Within SCAN, a 2D form of MoS4W is found to have an IP of 6.06 eV.
B6LuMg2 (space group #65) was studied in revTPSS (remark: doubtful: it includes the strain energy of another functional's geometry), where its formation enthalpy equals -0.36 eV per atom.
Within MACE-MPA-0 (machine-learned potential), L12 Ni3Pd (space group #221) is found to have a wavenumber of the lowest-lying optical phonon at the Brillouin zone centre (negative if imaginary) of 149.7 1/cm.
GeSi3Ti2W2 (space group #25) ((010) biaxial strain, ε = -2%) was studied in revPBE, where its density of states within about 0.2 eV of the Fermi energy equals 0.380 states/eV per atom, its strain energy equals 10.08 meV per atom and its avg. in-plane stress (+ = tension) equals -5.670 GPa.
Within HSE06@PBE, In4Al4P4Sb3As (space group R3m) is found to have a computed smallest valence-to-conduction band gap at the same k-point of 0.792 eV.
Within r2SCAN, rock-salt hafnium(III) nitride ((001) biaxial strain, ε_∥ = +3%, ε_⊥ = 0) is found to have an average nearest-neighbor distance of 2.256 Å, a shortest Hf–neighbor distance in the first coordination shell of 2.256 Å and a maximum first-shell Hf–neighbour separation r_max of 2.323 Å.
Within PBE+D3(BJ), GaIn3O6 (space group #6) ([100] axis strained uniaxially by +3%) (remark: doubtful) is found to have a harmonic average of the effective mass of holes over crystal directions of 2.002 m_e.
Within r2SCAN, cementite-type trinickel carbide ([001] axis strained uniaxially by +2.4%) is found to have a maximum first-shell Ni–neighbour separation r_max of 1.982 Å and a mean transverse strain ε_trans of -0.810 %.
Ca2O6TiZr (space group #99) was studied in PBE (remark: doubtful: it includes the strain energy of another functional's geometry), where its formation enthalpy equals -3.15 eV per atom.
SSeZn2 (space group #166) was studied in RPBE, where its density of states within about 0.2 eV of the Fermi energy equals 0.195 states/eV per atom and its ⟨v_F⟩ equals 3.744 10⁵ m/s.
Within PBE, Al3As2GaP2 (space group #42) (lattice fixed to that of Al3InP2As2) is found to have an average nearest-neighbor distance of 2.461 Å and an average distance from the Ga site to its 4 nearest neighbors of 2.488 Å.
CrHf3N7Nb3 (space group #8) ((010) biaxial strain, ε_∥ = +1.5%, ε_⊥ = 0) was studied in SevenNet-0 (machine-learned potential), where its strain energy equals 9.628 meV per atom and its avg. in-plane stress (+ = tension) equals 8.940 GPa.
nickel monosilicide (NiSi) (space group #123) was studied in LDA, where its formation enthalpy equals -0.38 eV per atom. As measured, NiSi (Pnma) has a formation enthalpy of -85.3 kJ/mol (298 K).
zinc monoselenide (ZnSe) (space group #186) (lattice fixed to that of ZnS) was studied in HSE06@PBE, where its computed smallest valence-to-conduction band gap at the same k-point equals 3.110 eV. In the lab, unstrained ZnSe (F-43m) shows a band gap of 2.58 eV (298 K, direct).
Li3Zn (space group #225) was studied in r2SCAN, where its average volume per atom equals 16.4 A^3/atom.
Within PBEsol, GeSeSnTe (space group #25) ((001) biaxial strain, ε_∥ = +1.5%, ε_⊥ = 0) (remark: without LO-TO splitting) is found to have an ω_max(Γ) of 156 1/cm.
Within r2SCAN, CsLi3O2 (space group P-3m1) is found to have an electron effective mass m* of 0.50 m_e.
Within PBEsol, CHfN2Zr2 (space group #44) (under +3.6% shear between [010] and [100]) is found to have an average nearest-neighbor distance of 2.274 Å, a shortest Hf–neighbor distance in the first coordination shell of 2.257 Å and a maximum first-shell Hf–neighbour separation r_max of 2.284 Å.
BaMg2P2 (space group #164) ((0001) biaxial strain, ε = +1.5%) was studied in HSE06@PBE, where its computed smallest valence-to-conduction band gap at the same k-point equals 2.588 eV.
Within PET-OMat-S (machine-learned potential), Al2As2InSb (space group #44) is found to have a wavenumber of the lowest-lying optical phonon at the Brillouin zone centre (negative if imaginary) of 53.11 1/cm.
Within MACE-MPA-0 (machine-learned potential), AlAuO2 (space group #156) is found to have a formation enthalpy of -1.53 eV per atom.
Cd2SeTe (space group #156) ((11-20) biaxial strain, ε = -1%) was studied in LDA (remark: without LO-TO splitting), where its ω_max(Γ) equals 187 1/cm.
Ba2CaO9Ti3 (space group #164) was studied in SCAN (remark: doubtful: it includes the strain energy of another functional's geometry), where its formation enthalpy equals -3.46 eV per atom.
Within PET-OMat-S (machine-learned potential), Ge3Ni2Pt4 (space group #38) is found to have an average volume per atom of 14.6 A^3/atom.
bcc elemental magnesium was studied in r2SCAN+D3(BJ), where its density of states within about 0.2 eV of the Fermi energy equals 0.374 states/eV per atom and its ⟨v_F⟩ equals 11.14 10⁵ m/s.
δ′-niobium(III) nitride (space group #194) ((10-10) biaxial strain, ε = -1%) was studied in PBE, where its computed band-gap energy equals 0.00 eV. As measured, unstrained NbN (δ, cubic, Fm-3m) has a band gap of 0 eV (a metal, no gap).
Within PBEsol, GaMgO4Sc (space group #160) ((0001) biaxial strain, ε = +3%) is found to have a computed smallest valence-to-conduction band gap at the same k-point of 3.189 eV.
Within PBE, MoNbW2 (space group #47) ((001) biaxial strain, ε = -1%) is found to have a density of states within about 0.2 eV of the Fermi energy of 0.432 states/eV per atom, a ⟨v_F⟩ of 7.487 10⁵ m/s and an avg. in-plane stress (+ = tension) of -4.504 GPa.
AgPtZr2 (space group #123) (lattice fixed to that of Zr2PtCu) was studied in PET-OMat-S (machine-learned potential), where its wavenumber of the lowest-lying optical phonon at the Brillouin zone centre (negative if imaginary) equals 92.19 1/cm.
Ti2MoVSi4 (space group Pmm2) (+1.5% biaxial strain in the (010) plane) was studied in PBE, where its maximum first-shell Ti–neighbour separation r_max equals 2.982 Å and its strain perpendicular to the (010) plane equals -1.164 %.
MnSiN2 (space group Pna21) was studied in HSE03, where its computed smallest valence-to-conduction band gap at the same k-point equals 4.094 eV and its max. atomic spin moment m_s equals 3.869 μ_B.
CuAu-ordered InGaSb2 (space group P-4m2) (+0.5% biaxial strain in the (001) plane) was studied in LDA, where its strain perpendicular to the (001) plane equals -0.520 %.